Hf-site Ru (RuHf) in orthorhombic-II hafnia (sublattice concentration 1/8) was studied in DFT-PBEsol (remark: doubtful: differences from other cells or methods may come from unequal k-meshes, smearings or other settings), where its largest atomic spin magnetic moment equals 1.200 μB.
Sb-site Sn (SnSb) (next to 2 Ga and 2 In) in ordered In$_{0.2}$Ga$_{0.8}$P$_{0.4}$Sb$_{0.6}$ in Cm, No. 8 (sublattice concentration 1/9) was studied in DFT-PBEsol, where its density of states N(E) averaged over approximately E$_F$ ± 0.4 eV equals 0.073 states/eV per atom.
Within r2SCAN+D3(BJ), a V$_3$B$_3$C(001) slab in Cmcm, No. 63 (4.4 Å thin film) is found to have a density of states N(E) averaged over approximately E$_F$ ± 0.2 eV of 0.511 states/eV per atom.
A neutral missing Sc atom (VSc) (site 4 of 4) in YSc$_4$AlN$_6$ in Cm, No. 8 (24-site supercell, all Δμ = 0 relative to the elemental phases) was studied in DFT-PBEsol (remark: doubtful), where its formation energy E$_f$ equals 10.03 eV.